Computed values

Ge₇Sn-on-Ge heterostructure at a strain of +0.7% / GGA-PBEsol / unsigned barrier strain 1.18 %